Calculated properties

## amorphous indium zinc oxide with an atomic In:Zn ratio of 1:5, Zn atom (bonded to 5 O; to 4 O without the defect; 3.68 Å from the defect) at an O vacancy (charge +2; the missing O was bonded to 1 In and 3 Zn; nearest metals Zn at 2.4 Å, Zn at 2.5 Å, Zn at 2.7 Å, Zn at 3.1 Å and In at 3.1 Å)
HSE06 on r²SCAN geometries results
remark: such values missed their lab check; a learned potential made the glass; includes a lasting rearrangement of the glass
quadrupole coupling C_Q of ⁶⁷Zn: -29.4 MHz

## gaseous Rh(acac)2, name: bis(acetylacetonato)rhodium
G0W0@ωB97X-D3(BJ)//ωB97X-D3(BJ) results
remark: not checked against measurements
binding energy of occupied level 19 (counted from the highest, with levels of like energy grouped): 14.2 eV
binding energy of occupied level 20 (counted from the highest, with levels of like energy grouped): 14.4 eV
binding energy of occupied level 21 (counted from the highest, with levels of like energy grouped): 15.0 eV
binding energy of occupied level 22 (counted from the highest, with levels of like energy grouped): 16.0 eV
binding energy of occupied level 23 (counted from the highest, with levels of like energy grouped): 16.4 eV
binding energy of occupied level 24 (counted from the highest, with levels of like energy grouped): 16.6 eV

## elemental silicon (Si), In_Si–S_Si, charge 0, spin 1/2, about C3v symmetry, nucleus: S with 3 Si at 2.38 to 2.39 Å and 1 In at 2.69 Å, part of the defect, 2.38 Å from the atom with the most spin
DFT-HSE06 results
remark: probably depends on the cell's size
quadrupole coupling eQVzz/h of ³³S: 16.0 MHz
field-gradient asymmetry η: 0.00
net spin on the atom (in its Voronoi cell): 0.044 electrons
net s spin on the atom (in its PAW sphere): 0.044 electrons
net p spin on the atom (in its PAW sphere): -0.012 electrons
net d spin on the atom (in its PAW sphere): 0.003 electrons

## baddeleyite-type hafnium(IV) oxide, C_O–Sn_Hf, 3-fold Hf-coordinated O site, mean distance 2.08 Å, total magnetic moment 1 μB for q = +1 and 2 μB for q = 0
DFT-HSE06 results
remark: one charge is never the lowest (negative U); the spin is unsure
mass-weighted displacement ΔQ between the charge states (+1/0): 6.39 amu^½ Å
largest displacement of an atom between the charge states (+1/0): 0.88 Å

## Te-doped AlP (F-43m, 3.8×10²⁰ cm⁻³, 1.56% of P sites substituted), ordered array of charge-neutral dopants, undoped r2SCAN cell parameters, dopant point group -43m
DFT-r2SCAN results
remark: not checked against measurements
mean nearest-neighbor distance of Te: 2.653 Å
displacement of Te from the lattice site: 0.00 Å
mean nearest-neighbor distance of the replaced atom in the undoped host: 2.372 Å

## the gas-phase reaction MoO2(acac)2 + C6H5OH → MoO(OC6H5)(acac)2(OH), second reactant: a molecular model of a phenolic hydroxyl; surface modeled: an oxidised carbon mask, or a resist; acac: acetylacetonate
r²SCAN-D4//ωB97X-D3(BJ) (ωB97X-V for some structures) results
remark: not checked against measurements
reaction enthalpy at 298 K: 8.6 kJ/mol

## gas-phase conversion of InCl2F to InClF2 via protonolysis by HF with release of HCl
collision-limit rate theory on ωB97M-V//ωB97X-D3(BJ) results
remark: this method missed its lab check on rates; no saddle was found, and the real rate may be far lower
log10 of an upper bound on the reaction probability per collision (100 °C, high-pressure limit): -7.7
log10 of an upper bound on the reaction probability per collision (200 °C, high-pressure limit): -6.1
log10 of an upper bound on the reaction probability per collision (300 °C, high-pressure limit): -5.0
log10 of an upper bound on the reaction probability per collision (400 °C, high-pressure limit): -4.2

## theta-aluminum(III) oxide, Mg_Al defect, charge +1, spin 1, on the Al site with 6 O at a mean 1.93 Å, about Cs symmetry, nucleus: O with 3 Al at 1.77 to 1.87 Å, 2.62 Å from the atom with the most spin, mean of 2 alike
DFT-HSE06 results
principal ¹⁷O hyperfine value (smallest in size): -0.12 MHz
principal ¹⁷O hyperfine value (middle in size): -0.14 MHz
principal ¹⁷O hyperfine value (largest in size): -16.2 MHz
core-polarization part of the isotropic ¹⁷O hyperfine coupling: 4.31 MHz

## a-InGaZnO4 model prepared by cooling at 270 K/ps, O atom (bonded to 1 In, 1 Ga and 1 Zn; 3.41 Å from the defect) at interstitial H (charge +1; as a hydroxyl; nearest metals Zn at 2.6 Å, In at 2.6 Å, In at 2.7 Å, Zn at 2.9 Å and Ga at 3.2 Å)
HSE06 on r²SCAN geometries results
remark: such values missed their lab check; a learned potential made the glass; includes a lasting rearrangement of the glass
quadrupole coupling C_Q of ¹⁷O: 4.24 MHz

## amorphous indium gallium oxide with an atomic In:Ga ratio of 1:2, O atom (bonded to 3 Ga; 2.58 Å from the defect) at an O vacancy holding two H (charge 0; as two H on metals; the missing O was bonded to 2 Ga; nearest metals Ga at 1.7 Å, Ga at 1.9 Å, Ga at 2.6 Å, In at 3.4 Å and In at 3.5 Å)
DFT-r2SCAN results
remark: not checked against measurements; a learned potential made the glass; includes a lasting rearrangement of the glass; with the core hole its sign may differ
initial-state O 1s binding-energy shift (relative to its element's mean in the defect-free film): -0.53 eV
initial-state O 1s binding-energy shift (relative to the same atom without the defect): -0.68 eV

## monoclinic (P21/c) HfO2 with Y on 3.12% of the cation sites and P on 3.12% of the cation sites, stress-free, one quasi-random Hf30YPO64 cell
DFT-r2SCAN results
mean static permittivity (at fixed strain): 17.4
lowest principal static permittivity (at fixed strain): 14.9
middle principal static permittivity (at fixed strain): 17.8
highest principal static permittivity (at fixed strain): 19.5

## InHCl2···GeH3Cl product complex formed by gas-phase ligand exchange between InCl3 and GeH4, singlet state
PBE0-D3(BJ)//ωB97X-D3(BJ) results
remark: not checked against measurements
enthalpy at 298 K relative to the separated reactants: -24.1 kJ/mol

## decomposition of adsorbed CH3OH to adsorbed CH3 and adsorbed OH on Mo(321) with 6.3 preadsorbed Br atoms per nm², A = 1.11 nm²
r²SCAN+rVV10//rev-vdW-DF2 results
remark: the same calculation in rev-vdW-DF2 missed its lab check on clean surfaces' barriers; a structure isn't fully relaxed; the layer rearranges into a higher form than its reference, and a lower one may exist; a lower path, on which other bonds change too, may exist; any barrier to entering the layer is left out
energy of the transition state relative to the gas-phase reactant: -0.06 eV

## ZnF2(110) with a single ZnF2 unit added, ligand transfer F* + AlCl(CH3)2 → CH3* + AlFCl(CH3), which hands CH3 to the added Zn atom (originally bonded to 5 F), cell area 1.65 nm²
HSE06-D3(BJ)//r²SCAN+rVV10 results
remark: not checked against measurements; a surface atom is also pulled from its site
reaction energy (from the most strongly bound state found to the separated products): 2.62 eV

## uncharged 180° domain wall in an SnS-type monolayer of Sn2SeTe (Sn and Se above, Sn and Te below), starting from a between-rows wall, a two-wall supercell 6 cells long
DFT-PBEsol results
remark: not checked against measurements; the wall may be at a saddle, and functionals differ widely
wall energy (negative if stripes are preferred): 7.99 meV/Å
peak polar displacement between the walls as a share of the uniform layer's: 0.61

## amorphous In-Zn oxide (In:Zn = 5:1), O atom (bonded to 3 In and 1 Zn; 2.95 Å from the defect) at interstitial H (charge -1; as a hydroxyl; nearest metals Zn at 2.2 Å, In at 2.3 Å, In at 2.6 Å, In at 2.8 Å and In at 3.4 Å)
LAK on r²SCAN geometries results
remark: such values missed their lab check; a learned potential made the glass; it may ionize in a larger cell; metals trap two of the electrons, and in HSE06 such forms are almost never as stable as charge +1
quadrupole coupling C_Q of ¹⁷O: -2.17 MHz

## gas-phase protonolysis TS for IrF6 + (CH3)2NNH2 → Ir(CH3N(CH3)NH)F5 + HF, quartet (S = 3/2) route
ωB97X-D3(BJ) results
H-F distance (forming bond): 1.00 Å
H-F Mayer bond order (forming bond): 0.79

## single Zr adatom at a close-packed step on the Cu(100) surface
r²SCAN+rVV10 results
remark: this method missed its lab check on barriers; the adatom is metastable, as it's lower once it enters or rearranges the surface
hopping barrier on the upper terrace: 0.475 eV
hopping barrier along the step's foot: 0.288 eV
barrier for descending the step by a hop, from its upper edge: 1.192 eV
Ehrlich-Schwoebel barrier by a hop (descent saddle less terrace saddle): 0.928 eV
barrier for descending the step by exchange, from its upper edge: 0.296 eV
Ehrlich-Schwoebel barrier by exchange (descent saddle less terrace saddle): 0.032 eV

## amorphous multicomponent oxide with In, Ga and Zn cations in a mole ratio of 4:1:1, H atom (neighbours Zn at 1.60 Å (which has 3 O), In at 1.83 Å (4 O); nearest O at 2.29 and 2.50 Å) at an O vacancy with one H 2.9 Å away (charge -1; as H on metal; the missing O was bonded to 3 In and 1 Zn; the metals nearest to the vacant site are In at 1.9 Å, In at 2.1 Å, Zn at 2.2 Å, In at 2.2 Å and In at 3.6 Å)
HSE06 on r²SCAN geometries results
remark: such values missed their lab check, which had only other elements; a learned potential made the glass; it may ionize in a larger cell; metals trap two of the electrons, and in HSE06 such forms are almost never as stable as charge +1
quadrupole coupling C_Q of ²H: 0.064 MHz
field-gradient asymmetry η: 0.60

## AlAs(110), otherwise clean, reaction SiH3* → SiH2* + H* (decomposition of an adsorbed fragment; the group's H moves to a surface Al atom that is two bonds from its site, and its Si atom bonds to a surface As atom that is three or more bonds from its site) at two bonded surface atoms (Al-SiH3 and As-H), simulation cell of area 1.36 nm²
HSE06-D3(BJ)//r²SCAN+rVV10 results
remark: r2SCAN+rVV10 missed its lab check on barriers
activation barrier: 0.86 eV
reverse barrier: 0.85 eV

## amorphous multicomponent oxide with In, Ga and Zn cations in a mole ratio of 2:1:2, Zn atom (bonded to 4 O; 2.36 Å from the defect) at an O vacancy holding two H (charge 0; as two H on metals; the missing O was bonded to 3 In and 1 Zn; nearest metals In at 2.0 Å, Zn at 2.1 Å, In at 2.2 Å, In at 2.3 Å and Zn at 3.6 Å)
DFT-r2SCAN results
remark: such values missed their lab check; a learned potential made the glass
quadrupole coupling C_Q of ⁶⁷Zn: -22.7 MHz
field-gradient asymmetry η: 0.62

## amorphous indium zinc oxide with an atomic In:Zn ratio of 2:1, H atom (neighbours In at 1.78 Å (which has 4 O), In at 2.00 Å (5 O); nearest O at 2.55 and 2.58 Å) at an O vacancy holding one H (charge -1; as H on metal; the missing O was bonded to 3 In; nearest metals In at 1.9 Å, In at 2.0 Å, In at 2.7 Å, Zn at 3.0 Å and Zn at 3.1 Å)
HSE06 on r²SCAN geometries results
remark: such values missed their lab check, which had only other elements; a learned potential made the glass; it may ionize in a larger cell; metals trap two of the electrons, and in HSE06 such forms are almost never as stable as charge +1
quadrupole coupling C_Q of ²H: 0.062 MHz
field-gradient asymmetry η: 0.28

## Ru(0001), with a quarter layer of O in hcp hollows (2×2), band of the Mo-O stretch of O bonded to Mo and Ru (one mode per cell) at the reacting site after the step MoO2Cl2 → MoO2Cl* + Cl*, 1.0 nm² cell
rev-vdW-DF2 results
remark: not checked against measurements; the product may have lower forms
infrared intensity (per cell, field normal to the surface): 0.9 km/mol

## rhombohedral perovskite lanthanum aluminium oxide, N_O defect, spin magnetic moments of 1 and 0 μB in charge states +4 and +3, respectively
DD-r²SCAN results
remark: it has rearranged away from the named sites; such values missed their lab check
vertical emission energy if radiative (electron capture at charge +4): 3.65 eV
vertical photoionization energy (hole release from charge +4): 2.60 eV